DFT results

- PtZrSe2Te2, 2D form, ε_biax = +3% in plane: HSE06@PBE theoretical bandgap 0.89 eV
- AgF (silver fluoride), 2D form: LDA (VWN) theoretical bandgap 0.00 eV
- CdCsF2I (Pmmm), under biaxial strain of +0.5% in the (001) plane: PBE0@PBE theoretical bandgap 3.92 eV
- Ti3V3Al2C4 (titanium vanadium aluminum carbide) (P3m1), constrained to the Ti3Ta3Al2C4 lattice: r2SCAN meta-GGA theoretical bandgap 0.00 eV
- LaAgOS (P3m1), +1.6% biaxial strain in the (0001) plane: HSE06@PBE theoretical bandgap 1.41 eV
- AlBN2 (P-6m2), under 1.5 GPa: HSE06 hybrid DFT theoretical bandgap 3.45 eV
- Sr2HfSnO6 (strontium hafnium tin oxide) (P4/m): mBJ theoretical bandgap 4.88 eV
- Ga4GeTe7 (P-3m1): HSE06 hybrid DFT theoretical bandgap 0.00 eV
- WO3 (tungsten oxide) (Pm-3m), +2% axial strain along [001] at fixed cross-section: GGA-PBEsol theoretical bandgap 0.48 eV; vs observed: unstrained WO3 (monoclinic, P21/c): band gap 2.8 eV
- NbTaScYO8 (P2), uniaxial strain ∥ [001]: -3.6%: HSE06 hybrid DFT theoretical bandgap 5.28 eV
- InAl3Sb4 (indium aluminum antimonide) (Pmm2), biaxially strained by -2.25% in the (100) plane, cell otherwise fixed: HSE06@PBE theoretical bandgap 1.37 eV
- wurtzite InN (P63mc), +1.5% biaxial strain in the (0001) plane: PBE0 theoretical bandgap 1.32 eV; vs observed: unstrained InN (P63mc): band gap 0.7 eV (300 K, direct)
- WHfV2O8 (tungsten hafnium vanadium oxide) (Cmmm), NM calculation: vdW-DF theoretical bandgap 0.00 eV
- Pb2Si6C5Ge3 (P3m1): GFN1-xTB (tight binding) theoretical bandgap 0.00 eV
- rhombohedral Al4C3 (R-3m), +3% biaxial strain in the (0001) plane: HSE06 hybrid DFT theoretical bandgap 2.10 eV; vs observed: unstrained Al4C3 (R-3m): band gap 3.0 eV (approximate value)
- In2Ga3AuSb6 (indium gallium gold antimonide) (P3m1): HSE06 hybrid DFT theoretical bandgap 0.00 eV